First-principles data

| compound | symmetry | case | method | remark | result |
|---|---|---|---|---|---|
| cubic carbon | Fd3̄m, No. 227 | substitutional magnesium paired with substitutional aluminum, charge 0, spin 1/2, about Cs symmetry, nucleus: C with 4 C at 1.53 to 1.55 Å, 2.43 Å from the atom with the most spin, mean of 4 alike | r2SCAN on HSE06 geometries | in a test radical the isotropic part was over 25% off the all-electron value | isotropic ¹³C hyperfine coupling constant 11.3 MHz; ¹³C anisotropic hyperfine parameter b (A∥ = a + 2b) 3.11 MHz |
| 4H-carborundum | - | antisite carbon on the silicon sublattice paired with an aluminum substitutional on silicon, 4H polytype, charge 0, spin 1/2, on the quasi-cubic site of Si and the quasi-cubic site of Si, about C1 symmetry, nucleus: C with 1 C at 1.68 Å and 3 Si at 1.93 to 1.94 Å, 2.6 Å from the atom with the most spin | r2SCAN on HSE06 geometries | in a test radical the isotropic part was over 25% off the all-electron value | isotropic ¹³C hyperfine coupling constant 25.6 MHz; ¹³C anisotropic hyperfine parameter b (A∥ = a + 2b) 5.81 MHz |
| h-boron nitride | - | carbon substitutional on nitrogen paired with a carbon substitutional on boron, at the measured lattice, charge +1, spin 1/2, about C2v symmetry, nucleus: C with 1 C at 1.43 Å and 2 B at 1.54 Å, part of the defect and with the most spin | PBEsol on HSE06 geometries | - | isotropic ¹³C hyperfine coupling constant 22.0 MHz; ¹³C anisotropic hyperfine parameter b (A∥ = a + 2b) 36.8 MHz; atomic spin population (Voronoi partitioning) 0.390 electrons |
| monoclinic zirconium(IV) oxide | - | carbon substitutional on oxygen paired with a carbon substitutional on oxygen, charge +1, spin 1/2, on the O site with 3 Zr at a mean 2.09 Å and the O site with 3 Zr at a mean 2.09 Å, about C1 symmetry, nucleus: C with 1 C at 1.29 Å and 3 Zr at 2.24 to 2.69 Å, part of the defect, 1.29 Å from the atom with the most spin | DD-PBE0 on HSE06 geometries | - | isotropic ¹³C hyperfine coupling constant 6.19 MHz; ¹³C anisotropic hyperfine parameter b (A∥ = a + 2b) 21.5 MHz; atomic spin population (Voronoi partitioning) 0.236 electrons |